Computed values

## Nb$_6$Cd$_3$Ag in Amm2
GGA-PBEsol results
bulk modulus: 130 GPa

## PbAgO$_2$ in P4/mmm
HSE06 hybrid DFT results
bulk modulus: 107 GPa

## Ga$_5$P$_3$As$_2$ in R3m
PET-MAD-S 1.6 (machine-learned potential) results
bulk modulus: 72 GPa

## MgZrPdAl in F-43m
PET-OMat-S (machine-learned potential) results
bulk modulus: 99 GPa